Simulation summary

Q: What does DD-PBE0 on HSE06 geometries give for the manganese-phosphorus pair (Mn_Ga–P_N) in hexagonal GaN (charge 0, spin 2, about C3v symmetry, nucleus: Ga with 4 N at 1.93 to 1.98 Å, 2.86 Å from the atom with the most spin, mean of 3 alike) (remark: the sign means little, as η is near 1)?
A: The ⁶⁹Ga quadrupole coupling constant is 8.21 MHz.

Task: estimate the r2SCAN on HSE06 geometries result for Li on Ga's site in beta-Ga2O3 (space group C2/m) (charge +1, spin 3/2, on the Ga site with 4 O at a mean 1.84 Å, about Cs symmetry, nucleus: Ga with 6 O at 1.93 to 2.06 Å, 2.03 Å from the atom with the most spin, mean of 2 alike) (remark: the ground state is unsure).
Answer: ⁶⁹Ga quadrupole coupling constant 12.3 MHz and Voronoi spin population of the atom -0.008 electrons